amorphous SrTiO3, reaction Sr-O + NH3 → Sr-NH2 + H-O of one molecule with one Sr-O bond, at one 2.54 Å bond picked for a low transition state, with the attacked Sr bonded to 6 O, and the leaving O to 1 Ti and 3 Sr at angles of 98°, 109° and 133° to the bond, in the product; r²SCAN+rVV10 (remark: a learned potential made the glass; other bonds change too; the attacked bond doesn't fully break); attacked-Sr Bader charge: 1.62 e; QTAIM charge of the leaving O atom: -1.39 e; Bader charge of the nitrogen from the molecule: -1.43 e; Bader effective charge of the H atom that undergoes transfer: 0.60 e